Sc5MgCu4 (P4/mmm)
functional: r2SCAN
unscreened free-carrier plasma energy ħω_p: 4.50 eV
lowest bare plasma energy over all polarisations: 3.80 eV
first (lowest) plasmon energy: 12.84 eV
plasmonic figure of merit −ε′/ε″ at 633 nm: 0.43
absorptance averaged over the solar spectrum in the opaque limit: 41 %
VLT (10 nm film): 44 %

Pr2Rh3Ge (R-3m)
functional: r2SCAN
unscreened free-carrier plasma energy ħω_p: 4.50 eV
lowest bare plasma energy over all polarisations: 3.93 eV
first (lowest) plasmon energy: 12.67 eV
plasmonic figure of merit −ε′/ε″ at 633 nm: 0.08
absorptance averaged over the solar spectrum in the opaque limit: 40 %
VLT (10 nm film): 21 %

tetragonal NiMg2 (I4/mmm, no. 139)
functional: r2SCAN
unscreened free-carrier plasma energy ħω_p: 6.13 eV
lowest bare plasma energy over all polarisations: 6.03 eV
first (lowest) plasmon energy: 12.66 eV
plasmonic figure of merit −ε′/ε″ at 633 nm: 0.21
absorptance averaged over the solar spectrum in the opaque limit: 34 %
VLT (10 nm film): 24 %

monoclinic InPt2SrSb (P21/m, no. 11)
functional: r2SCAN
unscreened free-carrier plasma energy ħω_p: 4.51 eV
lowest bare plasma energy over all polarisations: 3.99 eV
first (lowest) plasmon energy: 12.49 eV
plasmonic figure of merit −ε′/ε″ at 633 nm: 0.43
absorptance averaged over the solar spectrum in the opaque limit: 39 %
VLT (10 nm film): 36 %

Zr12AgZn3 (P4/mmm)
functional: r2SCAN
unscreened free-carrier plasma energy ħω_p: 3.04 eV
lowest bare plasma energy over all polarisations: 2.65 eV
first (lowest) plasmon energy: 14.19 eV
plasmonic figure of merit −ε′/ε″ at 633 nm: 0.32
absorptance averaged over the solar spectrum in the opaque limit: 36 %
VLT (10 nm film): 22 %

cubic Rh2Ca2O7 (Fd-3m, no. 227)
functional: r2SCAN
unscreened free-carrier plasma energy ħω_p: 1.51 eV
first (lowest) plasmon energy: 11.68 eV
absorptance averaged over the solar spectrum in the opaque limit: 65 %
VLT (10 nm film): 79 %
interband ε2 averaged over 800–2500 nm: 13

tetragonal Al4ZnPd3Ca2 (P-4m2, no. 115)
functional: r2SCAN
unscreened free-carrier plasma energy ħω_p: 5.40 eV
lowest bare plasma energy over all polarisations: 4.44 eV
first (lowest) plasmon energy: 13.12 eV
plasmonic figure of merit −ε′/ε″ at 633 nm: 1.3
absorptance averaged over the solar spectrum in the opaque limit: 24 %
VLT (10 nm film): 37 %

rhombohedral HfCrN2 (R-3m, no. 166)
functional: r2SCAN
unscreened free-carrier plasma energy ħω_p: 5.61 eV
lowest bare plasma energy over all polarisations: 5.51 eV
first (lowest) plasmon energy: 15.08 eV
absorptance averaged over the solar spectrum in the opaque limit: 47 %
VLT (10 nm film): 55 %
spectral width of the hyperbolic regime: 0.00 eV